monoclinic Pb$_{6}$SSe$_{5}$ (C2/m); PW91; ΔE$_{f}$ -0.64 eV atom⁻¹
2H-AuAlO2 (P63/mmc); PBEsol; ΔE$_{f}$ -1.98 eV atom⁻¹
cubic Ba$_{4}$GeBr$_{4}$ (P$\bar{4}$3m); PBEsol; ΔE$_{f}$ -1.54 eV atom⁻¹
monoclinic ordered Sn$_{0.5}$Si$_{0.5}$O$_{2}$ (C2); PBE; ΔE$_{f}$ -2.04 eV atom⁻¹
ZnSnAs2 (R3m); PBE; ΔE$_{f}$ -0.16 eV atom⁻¹; vs experimental value: ZnSnAs2 (I-42d): formation enthalpy = -58.6 kJ/mol
Mg2AlNbS6 (#146); PBE; ΔE$_{f}$ -1.08 eV atom⁻¹
tetragonal HfGeSi$_{2}$O$_{8}$ (I$\bar{4}$m2); LDA (remark: doubtful: it includes the strain energy of another functional's geometry); ΔE$_{f}$ -2.87 eV atom⁻¹
trigonal TaNbC (P$\bar{3}$m1); MACE-MPA-0 (machine-learned potential); ΔE$_{f}$ -0.58 eV atom⁻¹
cubic Pt$_{2}$BeGe (Fm$\bar{3}$m); r²SCAN; ΔE$_{f}$ -0.27 eV atom⁻¹
tetragonal ordered Cd$_{0.2}$Hg$_{0.8}$S (I$\bar{4}$m2); MACE-MPA-0 (machine-learned potential); ΔE$_{f}$ -0.24 eV atom⁻¹
trigonal Al$_{3}$NAsSb (P3m1); PET-MAD-S 1.6 (machine-learned potential); ΔE$_{f}$ -0.32 eV atom⁻¹
hexagonal Ir$_{2}$Cu$_{3}$Al$_{3}$ (P$\bar{6}$m2); PBEsol; ΔE$_{f}$ -0.32 eV atom⁻¹
TiSiO4 (P63mc); r²SCAN (remark: doubtful: it includes the strain energy of another functional's geometry); ΔE$_{f}$ -3.12 eV atom⁻¹
monoclinic Na$_{2}$SnHfO$_{4}$ (Cm); MACE-MPA-0 (machine-learned potential) (remark: doubtful: it includes the strain energy of another functional's geometry); ΔE$_{f}$ -2.05 eV atom⁻¹
monoclinic TlGaSeTe (Pm); MACE-MPA-0 (machine-learned potential); ΔE$_{f}$ -0.48 eV atom⁻¹
orthorhombic La$_{2}$LuTaO$_{7}$ (Cmmm); RPBE (remark: doubtful: it includes the strain energy of another functional's geometry); ΔE$_{f}$ -3.14 eV atom⁻¹
trigonal Sn$_{2}$GeSeTe$_{2}$ (P3m1); r²SCAN; ΔE$_{f}$ -0.22 eV atom⁻¹
Sr2ZrTiO6 (P4/mmm); PBE (remark: doubtful); ΔE$_{f}$ -3.20 eV atom⁻¹
tetragonal InAuO (P4/mmm); WC (remark: doubtful: it relaxed to a cell whose proportions differ from the given one's by over 8%); ΔE$_{f}$ -0.03 eV atom⁻¹
ErNbO4 (I-4m2, no. 119); PBEsol; ΔE$_{f}$ -2.99 eV atom⁻¹
VNi2 (I4/mmm); PBE; ΔE$_{f}$ -0.21 eV atom⁻¹
trigonal LaTiSbO$_{6}$ (P312); r²SCAN (remark: doubtful: it includes the strain energy of another functional's geometry); ΔE$_{f}$ -2.90 eV atom⁻¹
orthorhombic Sr$_{2}$InNbO$_{6}$ (Amm2); PBE; ΔE$_{f}$ -2.56 eV atom⁻¹
triclinic Zr$_{7}$As$_{4}$O$_{8}$ (P$\bar{1}$); PBE; ΔE$_{f}$ -2.27 eV atom⁻¹